DFT results

NbTiC in P3m1, -0.5% biaxial strain parallel to (0001)
functional: PET-OMAD-S (machine-learned potential)
volume: 13.2 Å³/atom